| compound | theory | remark | result |
|---|---|---|---|
| gas-phase reaction SbMe → Sb + Me | a collision-limit estimate on CCSD(T)//PBE0-D3(BJ) | not checked against measurements | upper limit of log10 k∞ (k∞ in s⁻¹) at 200 °C -6.0; upper limit of log10 k∞ (k∞ in s⁻¹) at 300 °C -2.2; upper limit of log10 k∞ (k∞ in s⁻¹) at 400 °C 0.5 |
| gas-phase reaction ZrEt4 → ZrEt3 + Et | a collision-limit estimate on r²SCAN-D4//PBE0-D3(BJ) | not checked against measurements | upper limit of log10 k∞ (k∞ in s⁻¹) at 200 °C -9.4; upper limit of log10 k∞ (k∞ in s⁻¹) at 300 °C -4.4; upper limit of log10 k∞ (k∞ in s⁻¹) at 400 °C -0.8 |
| the gas-phase reaction ZnMe(NEt2) → Zn(NEt2) + Me | a collision-limit estimate on PBE0-D3(BJ) | not checked against measurements | upper limit of log10 k∞ (k∞ in s⁻¹) at 200 °C -16.1; upper limit of log10 k∞ (k∞ in s⁻¹) at 300 °C -10.0; upper limit of log10 k∞ (k∞ in s⁻¹) at 400 °C -5.8 |
| the gas-phase reaction [Lu(OtBu)3]2 → 2 Lu(OtBu)3 | a collision-limit estimate on r²SCAN-D4//PBE0-D3(BJ) | not checked against measurements | upper limit of log10 k∞ (k∞ in s⁻¹) at 200 °C -12.7; upper limit of log10 k∞ (k∞ in s⁻¹) at 300 °C -6.3; upper limit of log10 k∞ (k∞ in s⁻¹) at 400 °C -1.8 |
| gas-phase reaction Si(NMe2)(OiPr)3 → Si(OiPr)3 + NMe2 | a collision-limit estimate on ωB97M-V//PBE0-D3(BJ) | not checked against measurements | upper limit of log10 k∞ (k∞ in s⁻¹) at 200 °C -28.0; upper limit of log10 k∞ (k∞ in s⁻¹) at 300 °C -19.5; upper limit of log10 k∞ (k∞ in s⁻¹) at 400 °C -13.6 |
| gas-phase reaction Ga(EtCp) → Ga + EtCp | a collision-limit estimate on PBE0-D3(BJ) | not checked against measurements | upper limit of log10 k∞ (k∞ in s⁻¹) at 200 °C -20.1; upper limit of log10 k∞ (k∞ in s⁻¹) at 300 °C -13.6; upper limit of log10 k∞ (k∞ in s⁻¹) at 400 °C -9.0 |
| gas-phase reaction RhF3 → RhF2 + F | a collision-limit estimate on ωB97M(2)//PBE0-D3(BJ) | not checked against measurements | upper limit of log10 k∞ (k∞ in s⁻¹) at 200 °C -11.4; upper limit of log10 k∞ (k∞ in s⁻¹) at 300 °C -6.7; upper limit of log10 k∞ (k∞ in s⁻¹) at 400 °C -3.3 |
| the gas-phase reaction Cd(NMe2) → Cd + NMe2 | a collision-limit estimate on PBE0-D3(BJ) | not checked against measurements; at the collision or kT/h limit | upper limit of log10 k∞ (k∞ in s⁻¹) at 200 °C 13.0; upper limit of log10 k∞ (k∞ in s⁻¹) at 300 °C 13.1 |